Computed values

When VRu2Ga (P42/mmc) is calculated with vdW-DF-cx (remark: doubtful: it includes the strain energy of another functional's geometry), the energy relative to the Fm-3m order is 52.83 meV/atom.